SiC in P63mc, 4H polytype, in biaxial tension in (11-20), equal strains in the plane, free along its normal | r²SCAN | biaxial elastic modulus M at small strain: 579 GPa